Calculated properties

1. orthorhombic Ta2CN (Imm2): PET-MAD-S 1.6 (machine-learned potential) energy of mixing from TaC and TaN in the P-6m2 structure -86.11 meV/atom